r2SCAN run on monoclinic PdCaGe(010) slab [P2_1/c, No. 14], d_slab = 8.6 Å finished: DOS within ~0.2 eV of EF = 0.520 states/eV per atom
LDA run on CoTe [P4/nmm], sheet, 1 layer finished: DOS within ~0.2 eV of EF = 1.213 states/eV per atom